At the PBEsol level, BaAl3Si (space group I4mm, no. 107) shows an elastic stiffness constant C33 of 96.47 GPa, an elastic stiffness constant C44 of 56.02 GPa, a direction-averaged ωp of 4.334 eV, a basal-plane Drude plasma energy ħω_p of 4.810 eV, a c-axis Drude plasma frequency of 3.175 eV and a direction-averaged ρλ of 18.34 10⁻¹⁶ Ω m².